Computed values

KBiTe2 (R3m, rhombohedral), pressure: 3 GPa by r²SCAN -> static permittivity 27
IrAsO4 (I41md) by r2SCAN+rVV10 (remark: doubtful: it includes the strain energy of another functional's geometry) -> energy of formation -1.1 eV per atom
Ti4LiCu (Cmmm, orthorhombic) by BEEF-vdW -> density of states within about 0.4 eV of the Fermi level 0.922 states/eV per atom
Ni4GaAs3 (P-6m2) by PBEsol+DMFT -> largest lasting moment of a d shell in the paramagnet 0.049 μB, largest instantaneous moment of a d shell 1.007 μB, mass enhancement of the quasiparticles 1.210
In3GaSe2S2 (R3m, rhombohedral), -1.5% axial strain in the [11-20] direction by PET-OMat-S+D3(BJ) (machine-learned potential) -> lowest optical phonon at the zone centre (negative if imaginary) 19.65 cm⁻¹
TiAs (P-6m2, hexagonal), (0001)-plane biaxial strain: -1% by AM05 -> net moment 0.3 μB per atom
HgAuBi2As2 (Pm, monoclinic) by optB86b-vdW -> volume 25 Å³ per atom
Ti6C (Cmmm, orthorhombic) by MACE-MPA-0 (machine-learned potential) -> volume 15 Å³ per atom
RbCdSb (P63/mmc, hexagonal) by HSE06 -> density 4.659 g/cm³, mean distance to the nearest neighbour 3.187 Å, lattice constant a 4.854 Å, lattice constant c 11.17 Å, mean distance from the Rb site to its 12 nearest neighbours 3.956 Å
Mn2InGa2 (Cmmm, orthorhombic) by PBEsol (remark: not the ground state) -> density 7.942 g/cm³, mean distance to the nearest neighbour 2.595 Å, lattice constant a 3.843 Å, lattice constant b 14.36 Å, lattice constant c 2.759 Å, mean distance from the Ga site to its 2 nearest neighbours 2.517 Å
Mg4GeTe3S2 (Cm, monoclinic) by HSE06 -> theoretical band gap 0.7 eV
1T-PdS2, using the PdSe2 cell parameters by BEEF-vdW -> lowest optical phonon at the zone centre (negative if imaginary) 214.7 cm⁻¹